First-principles data

Q: What does r²SCAN+SOC give for the (11-20) surface of TaWMo4Al2 in R-3m (11.1 Å film)?
A: The WF is 4.60 eV.

Q: What does MACE-MPA-0 (machine-learned potential) give for V2PdAg in C2/m?
A: The Hill-averaged shear modulus GH is 54.48 GPa, the Hill-averaged Young's modulus is 145.6 GPa, the C11 is 173.6 GPa, the C12 is 148.4 GPa, the C13 is 110.2 GPa and the C33 is 254.4 GPa.